[DFT (r2SCAN)] clausthalite (PbSe), (001) slab, 9.2 Å thick layer: electron affinity = 3.5 eV [measured: PbSe (Fm-3m): electron affinity = 4.2 eV]